Calculated properties

At the r²SCAN level, orthorhombic Fe5Co3B8 (Pmm2) shows a density of states N(E) averaged over approximately E_F ± 0.4 eV of 0.572 states/eV per atom, a DOS spin polarization near E_F of -26.51 % and a highest spin magnetic moment among all atomic sites of 1.730 μB.
At the GGA-PBEsol level, a tin substitutional on phosphorus (SnP) (next to 1 La, 2 Sc and 3 Y) in monoclinic LaY2ScP4 (P2/m) (1 in every 16 substituted) shows a density of states N(E) averaged over approximately E_F ± 0.4 eV of 0.256 states/eV per atom.
According to r²SCAN, a cadmium substitutional on silver (CdAg) (site 1 of 3) in trigonal Ti2Co5Ag3 (P3m1) (x_Cd = 16.7%) has a density of states N(E) averaged over approximately E_F ± 0.4 eV of 0.859 states/eV per atom, a DOS spin polarization near E_F of -42.12 %, a total spin moment m_s of the cell of 18.02 μB and a highest spin magnetic moment among all atomic sites of 1.964 μB.
At the HSE12 level, a neutral Sr vacancy (12-fold site) in Ba5Sr5Mg2 (C2/m) (36-atom cell) shows a density of states N(E) averaged over approximately E_F ± 0.4 eV of 1.064 states/eV per atom.
According to rev-vdW-DF2, a copper substitutional on nickel (CuNi) in orthorhombic Sr2NiSi3 (Pmm2) (1 in every 4 substituted) has a density of states N(E) averaged over approximately E_F ± 0.4 eV of 0.404 states/eV per atom.
At the GGA-PBEsol level, tetragonal Sc5Pt4Zn (P4/mmm) shows a density of states N(E) averaged over approximately E_F ± 0.4 eV of 0.636 states/eV per atom.
According to r²SCAN+SOC, rhombohedral HfTaVC2 (R3m) has a density of states N(E) averaged over approximately E_F ± 0.4 eV of 0.429 states/eV per atom.
According to AM05, a neutral silicon vacancy defect (VSi) (site 4 of 5) in triclinic SnSi5C2Ge4 (P1) (24-atom supercell) has a density of states N(E) averaged over approximately E_F ± 0.4 eV of 0.162 states/eV per atom.
According to OFR2, a neutral Al-on-Zr antisite (site 5 of 5) in Zr12AgAl3 (P4/mmm) (32-atom cell) has a density of states N(E) averaged over approximately E_F ± 0.4 eV of 0.976 states/eV per atom.
According to r²SCAN, a silicon substitutional on tin (SiSn) (next to 3 Ge and 1 Sn) in monoclinic Sn2Ge3 (Cm) (1 in every 12 substituted) has a density of states N(E) averaged over approximately E_F ± 0.4 eV of 0.061 states/eV per atom.
At the r²SCAN level, an aluminum substitutional on germanium (AlGe) in cubic Fe13Ge3 (Pm-3m) (1 in every 6 substituted) shows a density of states N(E) averaged over approximately E_F ± 0.4 eV of 0.629 states/eV per atom, a DOS spin polarization near E_F of -43.35 %, a total spin moment m_s of the cell of 66.41 μB and a highest spin magnetic moment among all atomic sites of 2.853 μB.
At the r²SCAN+rVV10 level, triclinic WCo (P-1) shows a density of states N(E) averaged over approximately E_F ± 0.4 eV of 0.837 states/eV per atom.
According to GGA-PBEsol, a beryllium substitutional on germanium (Be_Ge) in A15 V3Ge (Pm-3n) (1 in every 8 substituted) has a density of states N(E) averaged over approximately E_F ± 0.4 eV of 1.310 states/eV per atom.
At the TM level, neutral tungsten on the manganese site (WMn) in cubic WCrMn4 (F-43m) (24-atom supercell) (remark: doubtful) shows a density of states N(E) averaged over approximately E_F ± 0.4 eV of 1.202 states/eV per atom, a DOS spin polarization near E_F of -3.53 %, a total spin moment m_s of the cell of 1.929 μB and a highest spin magnetic moment among all atomic sites of 1.756 μB.
According to HSE06, CoAg (P-3m1) (remark: doubtful: the run may have ended in a false, metastable or unconverged electronic or spin state) has a density of states N(E) averaged over approximately E_F ± 0.4 eV of 0.310 states/eV per atom, a DOS spin polarization near E_F of -28.96 % and a highest spin magnetic moment among all atomic sites of 2.215 μB.
According to LAK, a scandium substitutional on hafnium (ScHf) (site 2 of 3) in orthorhombic Hf5Ru6Sn (Immm) (x_Sc = 20%) has a density of states N(E) averaged over approximately E_F ± 0.4 eV of 0.298 states/eV per atom.